Computed values

Within PET-OMat-S (machine-learned potential), NbPb2SbTe6 in P-3m1 is found to have a heat of formation of -0.02 eV atom⁻¹.
CdO2SeTi in P4/mmm (keeping the CdTiO2S lattice) was studied in DFT-PBEsol, where its average nearest-neighbor distance ⟨d_NN⟩ equals 2.172 Å and its Se-site bond length averaged over the 6 nearest neighbours equals 2.625 Å.
3R-S2W was studied in DFT (LDA), where its K_0 equals 68 GPa. As measured, S2W (P63/mmc) has a bulk modulus of 61 GPa.
Within PBE+D3(BJ), trigonal Se in P3221 (+2% biaxial strain in the (0001) plane) is found to have a lowest q = 0 optical phonon frequency ν_opt (minus sign if imaginary) of 120.6 cm⁻¹.
Fe2NiPt in P4mm (+3% strain along [001], no Poisson relaxation) was studied in DFT-PBEsol, where its DOS within ~0.4 eV of E_F equals 0.814 states/eV per atom, its spin polarization around the Fermi energy equals -45.27 %, its largest single-site spin moment (m_max) equals 2.794 μ_B and its uniaxial tensile stress (negative in compression) equals 8.734 GPa.
ordered LiTa0.5Nb0.5Se3 in R3 was studied in DFT-PBEsol, where its average volume per atom equals 21.5 A^3/atom.
In3O6Sc in R-3 (R-3 ordered phase, 50% dissimilar pairs) was studied in DFT-PBEsol, where its relative energy vs. R3 ordering equals 1.313 meV per atom.
ordered Hf0.75Ti0.25S2 in P2/m was studied in optB88-vdW, where its calculated minimum direct band gap equals 0.387 eV.
Within HSE06@PBE, defect chalcopyrite ZnGa2S4 in I-4 is found to have a calculated minimum direct band gap of 3.527 eV.
ordered LiCl0.5Br0.5 in P3m1 (biaxially strained by +2% in the (0001) plane, cell otherwise fixed) was studied in B3LYP, where its calculated VBM–CBM gap equals 6.73 eV.
Within TPSS, ordered PbSe0.5Te0.5 in R-3m is found to have an average volume per atom of 32.1 A^3/atom.
W3Mo5 in C2 (+2.4% biaxial strain in the (001) plane) was studied in DFT (LDA), where its DOS within ~0.2 eV of E_F equals 0.601 states/eV per atom.
NbSi4Zr in Amm2 was studied in DFT-PBEsol, where its density ρ equals 5.302 g/cm^3, its average nearest-neighbor distance ⟨d_NN⟩ equals 2.539 Å, its unit-cell edge length a equals 3.623 Å, its b-axis length equals 3.604 Å, its cell length c equals 14.22 Å and its Zr-site bond length averaged over the 10 nearest neighbours equals 2.770 Å.
C2TaZr in R-3m was studied in PET-OMat-S (machine-learned potential), where its elastic stiffness coefficient c44 equals 207.4 GPa, its ν (Hill average) equals 0.215, its longitudinal wave velocity of the polycrystalline aggregate equals 7.063 km/s, its S-wave velocity of the polycrystalline material equals 4.257 km/s and its θ_D^el equals 611.5 K.
Within DFT (r2SCAN), PbNbAsO6 in P312 (remark: without LO-TO splitting) is found to have a highest Γ-point phonon frequency of 739 cm⁻¹.
laffittite (AgAsHgS3) was studied in PBE+D3(BJ) (remark: doubtful), where its reciprocal of the direction-averaged inverse hole effective mass equals 1.138 m0.